amorphous Al$_2$O$_3$ with 7.2 OH per 100 Å² of surface, reaction O-H* + Ru(cymene)(chd) → O-Ru(cymene)(chd·H)* (Ru(cymene)(chd) = (1,3-cyclohexadiene)(p-cymene)ruthenium), slab cell with a surface area of 1.11 nm² by r2SCAN+rVV10 (remark: this method missed its lab check on barriers; a lower path may exist; crowded by its periodic images; one patch of a glass that a learned potential made; the saddle may be that of another motion; the slab has a lower form) => TS energy relative to separated reactants -0.25 eV
baddeleyite (ZrO$_2$), Te substituting for O, 3-fold Zr-coordinated O site, mean distance 2.09 Å, total magnetic moment 1 μB for q = +3 and 0 μB for q = +2, metastable configuration for q = +3 by HSE06 hybrid DFT (remark: it has rearranged away from the named sites; one charge is never the lowest (negative U); such energies were too low in their lab check) => vertical emission energy for radiative capture of an electron by the defect in charge state +3 2.34 eV, vertical optical ionization energy, electron to the conduction band, initial charge state +2 4.21 eV
fluorinated m-HfO$_2$($\bar{1}$11), F areal density 18.3 × 10¹⁴ cm⁻², reaction Hf* + 4 F* + CH4(g) → Hf vacancy + HfF3(CH3)(g) + HF(g) at a top Hf atom (originally bonded to already come out onto the surface, 6.3 Å from its site, and has 6 F), 1.31 nm² supercell with the surface rebuilt by ωB97M-V//r2SCAN+rVV10 (remark: r2SCAN+rVV10 missed its lab check on which materials etch; the surface has many rebuilt forms, and lower ones may exist; the surface is metastable, as it has a lower form) => overall reaction energy per removed atom 5.15 eV
SiBr$_4$ adsorbate on a Mo/Si-terminated (110) slab of tetragonal MoSi$_2$ by detailed balance with unit sticking on RPBE//rev-vdW-DF2 (remark: the same calculation in rev-vdW-DF2 missed its lab check on binding energies) => log10 k$_{des}$(200 °C) in s⁻¹ 6.7, log10 k$_{des}$(300 °C) in s⁻¹ 8.3, log10 k$_{des}$(400 °C) in s⁻¹ 9.4
aqueous cleavage of the Si-O bond of Si(CH3)3-OSi(OH)3 (a cluster model of a silylated oxide or low-k film) by HF with acetic acid, 3 additional explicit water molecules, 1 M preassociated etchant, associative pathway by r2SCAN-D4/SMD//B3LYP-D4 (remark: this method missed its lab check; the change with temperature is unreliable) => base-10 logarithm of the per-bond Eyring rate in s⁻¹ at 80 °C and a pre-associated etchant concentration of 1 mol L⁻¹ -1.4
free-standing monolayer WSe2 (2H) under 2% biaxial tension by rev-vdW-DF2 => calculated electronic band gap 1.37 eV
gaseous PdMe2(tmeda), tmeda: tetramethylethylenediamine by PBE0-D3(BJ) => dipole moment of the molecule, μ 6.43 D, HOMO level -5.11 eV, calculated HOMO–LUMO gap 4.67 eV, ZPE correction to the electronic energy 784.1 kJ mol⁻¹, S°_298 508 J/(mol K), harmonic frequency of the mode with the highest IR intensity 2996 cm⁻¹
InGaZnO$_4$ in the amorphous state, O atom (bonded to 1 In, 1 Ga and 1 Zn; 2.73 Å from the defect) at interstitial H (charge -1; as H on metal; nearest metals Zn at 1.6 Å, In at 2.0 Å, Zn at 2.5 Å, Zn at 2.5 Å and Ga at 3.0 Å) by LAK on r2SCAN geometries (remark: such values missed their lab check; a learned potential made the glass; usually not the lowest form at this charge; the sign means little, as η is near 1) => ¹⁷O quadrupole coupling constant (C_Q) -4.31 MHz